{"formula": "intermetallic ScV₂", "sg": "P6/mmm, No. 191", "case": "+3% biaxial strain parallel to (0001)", "xc": "WC", "theoretical band gap Eg [eV]": 0.00}
{"formula": "NbW₃Se₅Te₃", "sg": "P3m1, No. 156", "xc": "SCAN", "DOS within ~0.4 eV of EF [states/eV per atom]": 0.251}